DFT results

r2SCAN+rVV10 gives CaMoO4(001) (I4_1/a) grown on CaTe(100) (Fm-3m) a separation work of 0.421 J/m^2, a minimum interfacial distance of 2.43 Å and an interface dipole Δ of -0.219 eV.

r2SCAN+rVV10 with HSE06 band edges gives the AgGaS2(101) (I-42d)/CuInS2(101) (I-42d) interface a ΔE_v (film relative to the substrate) of -0.544 eV and a ΔE_c (film relative to the substrate) of 0.539 eV.

r2SCAN+rVV10 with HSE06 band edges gives Fm-3m PrN(100) on P63/mmc MoTe2(0001) (remark: 4f levels left out) a ΔE_v (film relative to the substrate) of 0.818 eV and a ΔE_c (film relative to the substrate) of 0.0270 eV.

r2SCAN+rVV10 with HSE06 band edges gives SnS2 on GeH (remark: unreliable, as it has next to no gap) a ΔE_c (top layer relative to the bottom layer) of -1.78 eV.

r2SCAN+rVV10 with HSE06 band edges predicts that the ZnSe(110) (F-43m)/Na2O(110) (Fm-3m) interface has a ΔE_v (film relative to the substrate) of 1.91 eV and a ΔE_c (film relative to the substrate) of 0.661 eV.

r2SCAN+rVV10 predicts that MgSiN2(010) (Pna2_1) grown on SiO2(10-10) (P3_221) has a minimum interfacial distance of 1.68 Å.

r2SCAN+rVV10 gives Cr3C(010) (Pnma) grown on CdSe(10-10) (P6_3mc) a minimum interfacial distance of 2.43 Å and an interface dipole Δ of 0.223 eV.

r2SCAN+rVV10 gives Ni3Sn4(001) (C2/m) grown on Pt2Si3(10-10) (P6_3/mmc) a separation work of 1.97 J/m^2, a minimum interfacial distance of 2.26 Å and an interfacial contact potential of -0.511 eV.

r2SCAN+rVV10 predicts that ZrMo2(100) (Fd-3m) grown on FeNi(001) (P4/mmm) has a separation work of 4.36 J/m^2, a minimum interfacial distance of 2.44 Å and an interfacial contact potential of -0.974 eV.

r2SCAN+rVV10 gives GaO2H(100) (Pnma) grown on K2HgO2(101) (I4/mmm) a separation work of 0.673 J/m^2, a minimum interfacial distance of 1.02 Å and an interface dipole Δ of 3.06 eV.

r2SCAN+rVV10 gives YSb(100) (Fm-3m) grown on Bi2Se3O10(110) (C2/c) a minimum interfacial distance of 2.22 Å and an interface dipole Δ of 0.470 eV.

r2SCAN with HSE06 band edges gives Al2O3 with a Hf3Pt metal gate (remark: a learned potential made the glass; doubtful) a p-type Schottky barrier height of 4.57 eV.

r2SCAN+rVV10 gives Pna21 MgSiN2(010) on Fm-3m Rb2S(111) a separation work of 0.506 J/m^2, a minimum interfacial distance of 2.45 Å and an interface dipole Δ of 2.48 eV.

r2SCAN gives the V-phase Sc2AlSi2(201) surface a surface formation energy of 1.4 J/m^2.

r2SCAN+rVV10 with HSE06 band edges predicts that the LiF(100) (Fm-3m)/InP(110) (F-43m) interface has a ΔE_v (film relative to the substrate) of -5.00 eV and a ΔE_c (film relative to the substrate) of 5.46 eV.

r2SCAN+rVV10 with HSE06 band edges predicts that P42/mnm IrO2(110) on P4/nmm PbClF(001) (remark: this method failed a lab check: a barrier's change between two metals on one substrate) has an n-type Schottky barrier height of 1.83 eV and a p-type Schottky barrier height of 2.46 eV.